Compound & Symmetry & System & Functional & Result \\
\hline
LiCdInS3 & C2/m & (001) surface & r2SCAN+rVV10 & semilocal IP 6.71 eV; electron affinity Eea calculated with a semilocal XC functional 4.87 eV \\
Th₂GaSiSe₂ & Immm, No. 71 & - & r²SCAN & net spin moment 0.00 μB/atom \\
Zr-W-Re compound Zr₃WRe₅ & R3̄, No. 148 & - & r²SCAN & bulk elastic modulus 258 GPa \\
ReWON₃H₂ & Pm, No. 6 & - & r2SCAN+rVV10 & volume 9.2 Å³ per atom \\